Computed values

Formula & Space group & Case & Method & Remark & Result & experiment \\
\hline
rhombohedral Pb31GeSe32 & R3m & - & r²SCAN+rVV10 & - & calculated band gap Eg 0.57 eV & - \\
cubic AlIn3Sb4 & P-43m & - & r²SCAN+rVV10 & - & density 5.37 g/cm3; decomposition energy (negative if stable) 6 meV/atom; cohesive energy 3.06 eV atom⁻¹ & - \\
AlYO3 perovskite & - & start: r²SCAN & G0W0 from r²SCAN & - & min. Eg^dir (G0W0, r2SCAN start) 8.46 eV; Eg,dir − Eg (G0W0 on r2SCAN) 0.02 eV & - \\
rhombohedral GaZn3Zr2(11-20) slab & R-3m & - & r²SCAN & - & surface energy 1.74 J m⁻² & - \\
cubic NbZr7C8 & Fm-3m & - & r²SCAN & - & magnetization M 0.00 μ_B/atom & - \\
Mn2ZnGa & P4/mmm & - & r²SCAN & - & shear modulus 57 GPa; E-modulus 142 GPa & - \\
tetragonal Zr3Mg4 & I4/mmm & - & r²SCAN+rVV10 & - & formation energy 0.00 eV atom⁻¹ & - \\
tetragonal Sn2CdBeP4 & I-4 & - & HSE06 & - & calculated band gap Eg 1.59 eV & - \\
Cd4TeSe3 & I-42m & - & r²SCAN+rVV10 & - & density 5.66 g/cm3; decomposition energy (negative if stable) 8 meV/atom; cohesive energy 2.66 eV atom⁻¹ & - \\
tetragonal W2Si(2 1 1) slab & I4/mcm & - & r²SCAN & - & electron work function 4.60 eV & - \\
tetragonal ZnTl2SiTe4(1 1 0) slab & I-42m & - & r²SCAN+rVV10 & may be polar & surface energy 0.57 J m⁻² & - \\
triclinic Ta16SnNi7O48(0 0 1) slab & P-1 & - & r²SCAN+U & - & surface energy 1.08 J m⁻² & - \\
rocksalt BaO & Fm-3m & Cu interstitial & r²SCAN, against HSE06's band edges & - & min(ET − EV, EC − ET) for the deepest defect level 1.14 eV & - \\
3R-CuYO2 & - & - & HSE06 & - & calculated band gap Eg 3.92 eV & CuYO2 (phase not stated): optical gap 3.5 eV \\
monoclinic Cu2CoSc8 & C2/m & - & r²SCAN & - & shear modulus 37 GPa; E-modulus 95 GPa & - \\
tetragonal HfScSb & P4/nmm & - & r²SCAN & - & bulk modulus 94 GPa & - \\
TiNbB4 & P6/mmm & (10-12) surface & r²SCAN+rVV10 & - & surface energy 2.84 J m⁻² & - \\
Rb3Br2Cl & I4/mmm & (001) surface & band alignment in G0W0 (on r²SCAN's bands) & - & G₀W₀ ionization energy (IE) of the lowest-energy facet 8.45 eV; electron affinity χ at the G_0W_0 level 0.90 eV & - \\
hexagonal AgHf2N & P63/mmc & - & r²SCAN & - & density 12.38 g/cm3; cohesive energy 6.02 eV atom⁻¹; N(EF) 0.272 per eV per atom & - \\
Y11FeAl20O48 & F222 & - & HSE06 & - & calculated band gap Eg 3.65 eV & - \\
tetragonal In4AgNi & P4/mmm & - & r²SCAN & - & formation energy -0.12 eV atom⁻¹ & - \\
D024 HfPt3 & P63/mmc & - & r²SCAN & - & calculated band gap Eg 0.00 eV & - \\
monoclinic PdNa2Br6(0 1 1) slab & P21/c & - & r²SCAN+rVV10 & - & surface energy 0.21 J m⁻² & - \\
orthorhombic In2ZnGeN4 & Pmn21 & - & r²SCAN & - & density 6.55 g/cm3; cohesive energy 3.84 eV atom⁻¹ & - \\